formula & space group & functional & bulk modulus [GPa] \\
\hline
Na$_{2}$BaLa$_{2}$Ti$_{4}$O$_{13}$ & #139 & r2SCAN & 140 \\
Ca$_{2}$MgTe$_{3}$ & #193 & r2SCAN+rVV10 & 45 \\
Mg$_{3}$Ti$_{13}$C$_{8}$ & #221 & r2SCAN & 140 \\
HfTi$_{2}$ZnGa$_{6}$Al$_{2}$ & #47 & r2SCAN & 111 \\